First-principles data

| Compound | Case | Theory | Remark | Cation interlayer distance d_1,2, counted from the higher-vacuum-level face [angstrom] | Cation interlayer distance d_2,3, counted from the higher-vacuum-level face [angstrom] | Cation interlayer distance d_3,4, counted from the higher-vacuum-level face [angstrom] | Cation interlayer distance d_4,5, counted from the higher-vacuum-level face [angstrom] |
|---|---|---|---|---|---|---|---|
| freestanding (111)-oriented nonpolar Pbcn Hf₀.₅Zr₀.₅O₂ thin film with a thickness of 5 cation layers | indexed on a 4.9 × 5.7 × 5.2 Å cell, Hf and Zr in alternate planes, with 2 × (O replaced by NH) on each face per 48 Å² cell | r2SCAN+rVV10 | not checked against measurements; it may have no barrier to the lower form; sensitive to the arrangement of H; only metastable | 3.000 | 3.053 | 3.050 | 3.001 |